First-principles data

Ta-for-Ir substitution at the Σ5 (310)[001] symmetric tilt grain boundary in IrAl of CsCl type, areal solute density 1/0.85 nm⁻² by RPBE (remark: not checked against measurements) → change in Griffith work of interfacial separation per solute atom (Rice-Wang, negative if embrittling), solute at the energetically preferred site on either fracture surface 0.21 eV
HfZrO4 (space group Pc), Ga on Hf's site next to Ta on Hf's site, polar orthorhombic phase, Hf and Zr in alternate (001) planes, charge +1, spin 1/2, about C1 symmetry, nucleus: Zr with 7 O at 2.01 to 2.35 Å, 2.35 Å from the atom with the most spin by PBEsol on HSE06 geometries (remark: a lower, rearranged state exists) → quadrupole interaction constant eQV_zz/h for zirconium-91 -41.1 MHz, net spin within the atom's Voronoi cell -0.006 electrons
BN (boron nitride) (space group #216), boron-site copper, charge 0, spin 1, about C2v symmetry, nucleus: N with 3 B at 1.53 to 1.54 Å and 1 Cu at 1.82 Å, 1.82 Å from the atom with the most spin, mean of 2 alike by hybrid DFT (HSE06) → nitrogen-14 hyperfine interaction tensor eigenvalue closest to zero 2.11 MHz, ¹⁴N principal hyperfine coupling constant (middle by magnitude) 3.24 MHz, A(¹⁴N) principal value (largest in magnitude) 29.9 MHz, core-polarization contribution to the ¹⁴N isotropic hyperfine coupling constant -9.25 MHz
the reaction Ir(MeCp)(chd)* → Ir(MeCp)* + chd* on Ir(111) precovered with 5.6 NH per nm², 1.61 nm² cell, chd: 1,3-cyclohexadiene by RPBE//rev-vdW-DF2 (remark: the layer has a lower arrangement that the search missed; the search may have missed a lower arrangement of the layer; a lower path, on which other bonds change too, may exist; the clean surface's value is doubtful; DFT didn't follow the whole path; it binds differently on the clean surface) → coverage-induced shift of the transition-state energy from its clean-surface value, both relative to the gas phase 0.53 eV
amorphous In-Ga-Zn oxide (In:Ga:Zn = 3:2:1), O atom (of a hydroxyl; neighbours In at 2.11 Å (which has 5 O), Ga at 2.15 Å (5 O), In at 2.33 Å (6 O); H at 0.982 Å; 0.98 Å from the defect) at interstitial H (charge -1; as a hydroxyl; nearest metals Ga at 2.4 Å, Ga at 2.5 Å, In at 2.6 Å, In at 2.9 Å and Ga at 3.3 Å) by DFT (r2SCAN) (remark: not checked against measurements; a learned potential made the glass; metals trap two of the electrons, and in HSE06 such forms are almost never as stable as charge +1; without the cell's charged background, about 0.2 eV higher per unit of positive charge; with the core hole its sign may differ) → initial-state chemical shift of the O 1s binding energy from its mean in the defect-free film 0.82 eV, initial-state O 1s core-level binding energy shift relative to the same atom in the defect-free structure 1.01 eV
Ti (titanium) (space group #194), interstitial sulfur (S<sub>i</sub>) diffusion by RPBE on rescaled r²SCAN geometries (remark: not checked against measurements) → classical (001) in-plane migration barrier (no ZPE) 1.13 eV, activation energy for migration in the (001) plane including r2SCAN zero-point energy 1.10 eV
WSi<sub>2</sub> (tungsten disilicide) (space group #139), silicon-site beryllium by DFT (r2SCAN) → QTAIM atomic charge q(Be) 1.49 e, magnetic moment on the Be atom 0 Bohr magnetons, relaxation volume -2.7 Å³, shortest Be-Si interatomic distance 2.46 Å, shortest Be-W interatomic distance 2.62 Å
SrF<sub>2</sub> (strontium fluoride) (space group #225), fluorite, sheared on the (001) plane in the [100] direction, all other stresses relaxed to zero by DFT-PBEsol (remark: past the first instability in r2SCAN) → true shear stress τ at γ = 49% 8.97 GPa
monoclinic hafnium oxide (space group #14), silicon–vacancy complex (Si<sub>Hf</sub>–V<sub>O</sub>), O site in a shell of 3 Hf, mean radius 2.08 Å, charge states 0 and -1 with net moments of 0 μB and 1 μB respectively by hybrid DFT (HSE06) (remark: the host also self-traps holes; such energies were too low in their lab check) → classical (Franck-Condon) emission energy for radiative hole capture at charge -1 3.37 eV
cubic scandium oxide, zirconium–hydrogen complex (Zr<sub>Sc</sub>–H<sub>i</sub>), charge 0, on the Sc site with 6 O at 2.08 to 2.16 Å, atom: O with 1 Zr at 2.07 Å and 3 Sc at 2.10 to 2.17 Å, 2.1 Å from the defect by DFT (r2SCAN) → ground-state q<sub>Bader</sub>(O) -1.37 e, Δq<sub>Bader</sub>(O) relative to the pristine bulk 0.01 e
Cu (copper) (space group #225), Mn-Ru complex formed by replacing two Cu atoms with one Mn and one Ru, 108-atom host supercell by RPBE on rescaled r²SCAN geometries (remark: not checked against measurements; only an order of magnitude, with no vibrational entropy) → log10 of the equilibrium association constant K = [XY]/([X][Y]) in dilute solution at 100 °C (pair and free-solute concentrations per host atom) 4.4, log10 of the equilibrium association constant K = [XY]/([X][Y]) in dilute solution at 400 °C (pair and free-solute concentrations per host atom) 3.0
amorphous oxide with a metal composition of In:Ga:Zn = 3:1:1, O atom (bonded to 1 In and 2 Ga; 3.77 Å from the defect) at interstitial H (charge -1; as a hydroxyl; nearest metals Ga at 2.5 Å, In at 2.6 Å, In at 2.7 Å, Zn at 2.8 Å and In at 2.8 Å) by HSE06 on r²SCAN geometries (remark: such values missed their lab check; a learned potential made the glass; it may ionize in a larger cell; metals trap two of the electrons, and in HSE06 such forms are almost never as stable as charge +1) → ¹⁷O C_Q 4.11 MHz
α-quartz SiO2 (space group P3221), Sn on Si's site next to interstitial Li, charge 0, spin 1/2, about C1 symmetry, nucleus: O with 1 Si at 1.59 Å and 1 Sn at 1.96 Å, 1.96 Å from the atom with the most spin by PBEsol on HSE06 geometries → ¹⁷O isotropic hyperfine coupling constant -71.9 MHz, ¹⁷O dipolar hyperfine coupling T (A∥ = a<sub>iso</sub> + 2T) -17.0 MHz, ¹⁷O quadrupolar coupling constant C<sub>Q</sub> -4.22 MHz, net spin within the atom's Voronoi cell 0.108 electrons
clean (10-10)-oriented GaN surface, reaction N2H4(g) → NH2* + NH2* (dissociative adsorption; NH2 goes to the Ga atom and NH2 to the N atom) at two top atoms that face each other across a trough (bare Ga and bare N), periodic surface cell, 1.32 nm² by RPBE//r²SCAN+rVV10 (remark: r2SCAN+rVV10 missed its lab check on barriers) → forward reaction barrier from the adsorbed state 2.24 eV, ΔE‡ measured from the infinitely separated reactants 1.02 eV, reverse activation barrier E<sub>a</sub>(rev) 1.88 eV
SiH<sub>4</sub> on CH<sub>2</sub>CHCH<sub>2</sub>-precovered (2.9 nm⁻²) Ni-terminated δ-Ni<sub>2</sub>Si(100), b<a<c, cell cross-section 1.05 nm^2 by optB88-vdW//rev-vdW-DF2 (remark: the same calculation in rev-vdW-DF2 missed its lab check on clean surfaces; the layer rearranges into a higher form than its reference, and a lower one may exist) → chemisorption or physisorption energy (negative if bound) -1.17 eV, change in adsorption energy relative to the clean surface (positive = weaker binding) 0.38 eV
A-lanthanum oxide, lanthanum-site zinc, charge 0, spin 1/2, about Cs symmetry, nucleus: La with 7 O at 2.32 to 2.84 Å, 5.28 Å from the atom with the most spin, mean of 2 alike by DD-PBE0 on HSE06 geometries (remark: a lower, rearranged state exists; the isotropic part lacks core polarization) → isotropic hyperfine constant a<sub>iso</sub> of ¹³⁹La 2.34 MHz, anisotropic ¹³⁹La hyperfine coupling constant b (A∥ = a + 2b) 0.88 MHz
reaction HCOOH* → HCO* + OH* on Ru(0001) precovered with 1.9 (MeCp) per nm², cell cross-section 1.59 nm^2 by optB88-vdW//rev-vdW-DF2 (remark: the same calculation in rev-vdW-DF2 missed its lab check on clean surfaces' barriers; the clean surface's cell may differ in width) → coverage-induced shift of the transition-state energy from its clean-surface value, both relative to the gas phase 0.02 eV
B4 zinc oxide, aluminum–copper complex (Al<sub>Zn</sub>–Cu<sub>Zn</sub>), charge +1, spin 1/2, about Cs symmetry, nucleus: O with 1 Cu at 1.93 Å and 3 Zn at 1.97 to 1.99 Å, 1.93 Å from the atom with the most spin, mean of 2 alike by hybrid DFT (HSE06) → oxygen-17 hyperfine interaction tensor eigenvalue closest to zero -4.89 MHz, ¹⁷O A-tensor eigenvalue of intermediate magnitude -5.53 MHz, largest-magnitude principal value of the ¹⁷O hyperfine tensor -34.1 MHz, core spin-polarisation contribution to A<sub>iso</sub>(¹⁷O) 7.39 MHz
amorphous Ga-Zn oxide (Ga:Zn = 1:5), O atom (neighbours Ga at 1.87 Å (which has 4 O), Zn at 1.96 Å (4 O), Zn at 2.02 Å (3 O), Zn at 2.26 Å (4 O); 2.62 Å from the defect) at an O vacancy (charge 0; the missing O was bonded to 1 Ga and 2 Zn; nearest metals Ga at 1.5 Å, Zn at 1.5 Å, Zn at 1.8 Å, Ga at 3.1 Å and Zn at 3.2 Å) by HSE06 on r²SCAN geometries (remark: such values missed their lab check; a learned potential made the glass) → ¹⁷O C_Q 3.34 MHz, quadrupolar asymmetry parameter η<sub>Q</sub> 0.23
β-ZrF<sub>4</sub> (100) surface, reaction Zr(CH3COO)* + F* + CH3COOH(g) → Zr(CH3COO)2* + HF(g) at a top Zr atom (originally bonded to 6 F), 1.54 nm^2 surface supercell by rev-vdW-DF2//r²SCAN+rVV10 (remark: not checked against measurements) → ligand uptake energy (negative = exothermic) -0.23 eV
pristine β-Ga<sub>2</sub>O<sub>3</sub>(010), band of the Ga-O stretch of O bonded to Ga and Mo (one mode per cell) at the reacting site after the step MoO2Cl2 → MoO2Cl* + Cl*, supercell cross-section 1.4 nm² by DFT-PBEsol (remark: not checked against measurements; other bonds also changed, which the equation doesn't show; the product may have lower forms; rough, from few k-points) → in-plane IR intensity per cell (x + y) 140 km/mol
rutile (titanium dioxide), titanium-site osmium, charge +3, spin 1/2, about D2h symmetry, nucleus: Ti with 6 O at 1.91 to 2.09 Å, 3.64 Å from the atom with the most spin, mean of 4 alike by hybrid DFT (HSE06) → net spin within the atom's Voronoi cell 0.005 electrons, s-projected spin magnetization within the atom's PAW sphere 0.001 electrons, p-orbital spin population in the atom's PAW sphere 0.001 electrons, d-orbital spin population in the atom's PAW sphere 0.004 electrons
reaction 1/2 [RhCl(CO)2]2(g) + 1/2 chd(g) → Rh(s) + 1/2 C6H6(g) + 2 CO(g) + HCl(g), chd: 1,3-cyclohexadiene by optB88-vdW//rev-vdW-DF2 (remark: this method missed its lab check, putting depositions too far uphill) → Gibbs reaction energy at 200 °C, all gases at 1 bar each -0.26 eV, Gibbs reaction energy at 300 °C, all gases at 1 bar each -0.59 eV
bare Ni(111) facet, reaction MoCl5 → MoCl4* + Cl* (dissociative adsorption), periodic surface cell, 0.83 nm² by rev-vdW-DF2//r²SCAN+rVV10 (remark: r2SCAN+rVV10 missed its lab check on barriers) → forward reaction barrier from the adsorbed state 0.12 eV, ΔE‡ measured from the infinitely separated reactants -3.62 eV, reverse activation barrier E<sub>a</sub>(rev) 0.19 eV
w-Zn<sub>0.67</sub>Mg<sub>0.33</sub>O(0001) capacitor (Ta(110) electrodes, shorted, V = 0), 8 cation planes, ordered alloy with the minority cation along zigzag chains, strained bcc Ta electrodes (film lattice), single ferroelectric domain by PBEsol on r²SCAN+rVV10 geometries (remark: the same calculation in HSE06 missed its lab check; an interface reacted; carriers spilled into the film in r2SCAN+rVV10, so barriers and fields reflect a pinned band edge, not the interface) → electron Schottky barrier height with polarization pointing away from the interface -0.48 eV, electron injection barrier at the electrode to which the polarization points -0.44 eV, hole Schottky barrier height with polarization pointing away from the interface 2.11 eV, hole barrier Φ<sub>h</sub> at the interface with positive bound polarization charge 2.07 eV
alpha-Al2O3 (space group R-3c), Mn on Al's site, charge 0, spin 2, about C1 symmetry, nucleus: O with 3 Al at 1.87 to 2.00 Å and 1 Mn at 1.88 Å, 1.88 Å from the atom with the most spin by r²SCAN on HSE06 geometries (remark: in a test radical the isotropic part was over 25% off the all-electron value) → ¹⁷O isotropic hyperfine coupling constant 0.14 MHz, ¹⁷O dipolar hyperfine coupling T (A∥ = a<sub>iso</sub> + 2T) 2.28 MHz
Ni<sub>3</sub>Si (trinickel silicide) (space group #221), aluminum diffusion by exchange with a vacancy, occupying the Ni lattice site, associated with a missing Ni atom by DFT (r2SCAN) (remark: not checked against measurements; an upper bound; activation energies built on it missed their lab check) → 3D migration barrier 1.12 eV, peak energy of the highest impurity–vacancy exchange step, measured from the most strongly bound impurity–vacancy pair 0.86 eV
ZrO<sub>2</sub> in the tetragonal P42/nmc structure with Y replacing 3.12% of the cations and Cl replacing 1.56% of the anions, zero stress, one Zr<sub>31</sub>YO<sub>63</sub>Cl special quasirandom structure (SQS) by DFT (LDA) (remark: not checked against measurements) → computed E<sub>g</sub> (counting any defect levels) 3.89 eV
wurtzite AlN (space group P63mc), Ge on Al's site next to Mg on Al's site, charge -1, spin 1/2, about C1 symmetry, nucleus: Al with 4 N at 1.86 to 1.91 Å, 3.15 Å from the atom with the most spin by PBEsol on HSE06 geometries (remark: this charge is never the stable one; rough, as it's sensitive to the k-mesh; the isotropic part lacks core polarization) → isotropic ²⁷Al HFCC 15.7 MHz, ²⁷Al anisotropic hyperfine constant b (A∥ = a + 2b) 1.05 MHz
HfN (space group Fm-3m), free-standing 0.48 nm thick (110) film, 3 atomic layers by DFT (r2SCAN) (remark: this method missed its lab check on elements' work functions; magnetic here, unlike the bulk, perhaps spuriously) → work function 3.85 eV
pristine RuO<sub>2</sub>(110), ordered monolayer of the sulfonic acid C8H18O3S (R-SO3H → RSO3* + H*, R = octyl, H* on a surface anion), Γ = 2.55 molecules nm⁻², 1/cell by optB88-vdW on rev-vdW-DF2 geometries (remark: not checked against measurements; r2SCAN+rVV10's magnetism here may be an artefact; noisy by about 0.05 eV) → bare-surface work function Φ<sub>0</sub> 5.75 eV
AlP (aluminum phosphide) (space group #216), tensile loading in the [110] direction, uniaxial stress state by HSE06 on r²SCAN geometries (remark: on a coarse k-mesh that may miss the band edges) → energy gap E<sub>g</sub> at the strain of maximum r2SCAN stress 0.32 eV